DFT results

Task: estimate the r2SCAN result for a-Al₂O₃ with a Ta₃Bi overlayer (remark: a learned potential made the glass; this method failed a lab check: effective work function on HfO₂).
Answer: WF_eff 4.38 eV